{"compound": "Cu Σ5(210) GB with interstitial S (site 1) and a vacancy (expanded site) in a 4× supercell", "method": "PET-MAD (a learned potential)", "GB segregation energy E_seg per defect [eV]": -0.569, "volume expansion per unit boundary area [Å]": 0.692}
{"compound": "Ru Σ7(0001) twist grain boundary with C at interstitial site 2", "method": "PET-MAD (a learned potential)", "GB segregation energy E_seg per defect [eV]": -0.471, "volume expansion per unit boundary area [Å]": 0.226}